Within DFT-r2SCAN, Zr4NiSi (I422) is found to have a 450 nm reflectance of 54 %, a 550 nm reflectance of 51 %, a 633 nm reflectance of 58 % and a 650 nm reflectance of 60 %.
Within r2SCAN+rVV10, Y5PTe5 (C2/m) is found to have a 450 nm reflectance of 30 %, a 550 nm reflectance of 24 %, a 633 nm reflectance of 22 % and a 650 nm reflectance of 21 %.
Within r2SCAN+rVV10, TmBi (Fm-3m) is found to have a 450 nm reflectance of 42 %, a 550 nm reflectance of 42 %, a 633 nm reflectance of 42 % and a 650 nm reflectance of 42 %.
monoclinic Zr4IrPd3 (Pm, monoclinic) was studied in DFT-r2SCAN, where its 450 nm reflectance equals 45 %, its 550 nm reflectance equals 49 %, its 633 nm reflectance equals 52 % and its 650 nm reflectance equals 52 %.
orthorhombic LaMg2Bi2 (Cmcm, orthorhombic) was studied in r2SCAN+rVV10, where its 450 nm reflectance equals 52 %, its 550 nm reflectance equals 55 %, its 633 nm reflectance equals 53 % and its 650 nm reflectance equals 52 %.
Within DFT-r2SCAN, orthorhombic Y2RhAuIn4 (Amm2, orthorhombic) is found to have a 450 nm reflectance of 51 %, a 550 nm reflectance of 51 %, a 633 nm reflectance of 56 % and a 650 nm reflectance of 57 %.
rhombohedral La2PdAl3 (R-3m, rhombohedral) was studied in DFT-r2SCAN, where its 450 nm reflectance equals 61 %, its 550 nm reflectance equals 61 %, its 633 nm reflectance equals 62 % and its 650 nm reflectance equals 62 %.
monoclinic Sc6SnAs2S3 (C2/m, monoclinic) was studied in DFT-r2SCAN, where its 450 nm reflectance equals 35 %, its 550 nm reflectance equals 38 %, its 633 nm reflectance equals 39 % and its 650 nm reflectance equals 38 %.
Within DFT-r2SCAN, tetragonal Y2Rh5InB2 (P4/mbm, tetragonal) is found to have a 450 nm reflectance of 45 %, a 550 nm reflectance of 49 %, a 633 nm reflectance of 50 % and a 650 nm reflectance of 50 %.
tetragonal LaSnS (P4/nmm, tetragonal) was studied in r2SCAN+rVV10, where its 450 nm reflectance equals 34 %, its 550 nm reflectance equals 35 %, its 633 nm reflectance equals 45 % and its 650 nm reflectance equals 49 %.
hexagonal LiNdSn (P63mc, hexagonal) was studied in DFT-r2SCAN, where its 450 nm reflectance equals 38 %, its 550 nm reflectance equals 45 %, its 633 nm reflectance equals 50 % and its 650 nm reflectance equals 50 %.
tetragonal Y3AuGa12 (P4/mmm, tetragonal) was studied in DFT-r2SCAN, where its 450 nm reflectance equals 71 %, its 550 nm reflectance equals 73 %, its 633 nm reflectance equals 70 % and its 650 nm reflectance equals 70 %.
Within DFT-r2SCAN, YPtIn5 (P4/mmm) is found to have a 450 nm reflectance of 58 %, a 550 nm reflectance of 63 %, a 633 nm reflectance of 61 % and a 650 nm reflectance of 60 %.
Within DFT-r2SCAN, orthorhombic LaNi2SnN (Cmcm, orthorhombic) is found to have a 450 nm reflectance of 41 %, a 550 nm reflectance of 46 %, a 633 nm reflectance of 48 % and a 650 nm reflectance of 50 %.
ZrNbB4 (P6/mmm) was studied in DFT-r2SCAN, where its 450 nm reflectance equals 44 %, its 550 nm reflectance equals 50 %, its 633 nm reflectance equals 62 % and its 650 nm reflectance equals 62 %.
Within r2SCAN+rVV10, rhombohedral Y2MnFe (R3m, rhombohedral) is found to have a 450 nm reflectance of 47 %, a 550 nm reflectance of 49 %, a 633 nm reflectance of 51 % and a 650 nm reflectance of 52 %.
tetragonal Sr2PdZn7 (P-4m2, tetragonal) was studied in DFT-r2SCAN, where its 450 nm reflectance equals 62 %, its 550 nm reflectance equals 75 %, its 633 nm reflectance equals 76 % and its 650 nm reflectance equals 77 %.
tetragonal La2PdPt4Zn3 (P-4m2, tetragonal) was studied in DFT-r2SCAN, where its 450 nm reflectance equals 48 %, its 550 nm reflectance equals 51 %, its 633 nm reflectance equals 54 % and its 650 nm reflectance equals 55 %.
ZrMnGe (P4/nmm) was studied in DFT-r2SCAN, where its 450 nm reflectance equals 46 %, its 550 nm reflectance equals 49 %, its 633 nm reflectance equals 51 % and its 650 nm reflectance equals 52 %.
trigonal NbCrGaC (P-3m1, trigonal) was studied in DFT-r2SCAN, where its 450 nm reflectance equals 50 %, its 550 nm reflectance equals 54 %, its 633 nm reflectance equals 50 % and its 650 nm reflectance equals 50 %.
tetragonal Ba2Ag4SnGe3 (P-4m2, tetragonal) was studied in DFT-r2SCAN, where its 450 nm reflectance equals 37 %, its 550 nm reflectance equals 40 %, its 633 nm reflectance equals 55 % and its 650 nm reflectance equals 57 %.
orthorhombic PtAg5 (Cmmm, orthorhombic) was studied in DFT-r2SCAN, where its 450 nm reflectance equals 57 %, its 550 nm reflectance equals 59 %, its 633 nm reflectance equals 67 % and its 650 nm reflectance equals 69 %.
orthorhombic CaCuSi2 (Cmcm, orthorhombic) was studied in DFT-r2SCAN, where its 450 nm reflectance equals 46 %, its 550 nm reflectance equals 45 %, its 633 nm reflectance equals 46 % and its 650 nm reflectance equals 45 %.
rhombohedral Ca3Rh2Zn (R-3c, rhombohedral) was studied in DFT-r2SCAN, where its 450 nm reflectance equals 46 %, its 550 nm reflectance equals 50 %, its 633 nm reflectance equals 51 % and its 650 nm reflectance equals 51 %.
Within r2SCAN+rVV10, orthorhombic Ba5Cd2Sb5F (Cmcm, orthorhombic) is found to have a 450 nm reflectance of 44 %, a 550 nm reflectance of 39 %, a 633 nm reflectance of 38 % and a 650 nm reflectance of 37 %.
triclinic Y4B3C4 (P-1, triclinic) was studied in DFT-r2SCAN, where its 450 nm reflectance equals 30 %, its 550 nm reflectance equals 32 %, its 633 nm reflectance equals 32 % and its 650 nm reflectance equals 32 %.
cubic Sr2FeAlO6 (Fm-3m, cubic) was studied in r2SCAN+U, where its 450 nm reflectance equals 29 %, its 550 nm reflectance equals 34 %, its 633 nm reflectance equals 39 % and its 650 nm reflectance equals 39 %.
Within DFT-r2SCAN, orthorhombic Sc2Mn5B4 (Fmmm, orthorhombic) is found to have a 450 nm reflectance of 47 %, a 550 nm reflectance of 49 %, a 633 nm reflectance of 53 % and a 650 nm reflectance of 53 %.
Within DFT-r2SCAN, monoclinic Mg2TiTaN4 (P2/m, monoclinic) is found to have a 450 nm reflectance of 33 %, a 550 nm reflectance of 23 %, a 633 nm reflectance of 15 % and a 650 nm reflectance of 14 %.
Within DFT-r2SCAN, orthorhombic BaAu2Zn5 (Immm, orthorhombic) is found to have a 450 nm reflectance of 71 %, a 550 nm reflectance of 74 %, a 633 nm reflectance of 72 % and a 650 nm reflectance of 72 %.
Within DFT-r2SCAN, tetragonal RhPd4In5 (P4/mmm, tetragonal) is found to have a 450 nm reflectance of 41 %, a 550 nm reflectance of 39 %, a 633 nm reflectance of 53 % and a 650 nm reflectance of 57 %.
tetragonal Nb5Ga2Ge (I4/mcm, tetragonal) was studied in DFT-r2SCAN, where its 450 nm reflectance equals 49 %, its 550 nm reflectance equals 51 %, its 633 nm reflectance equals 52 % and its 650 nm reflectance equals 52 %.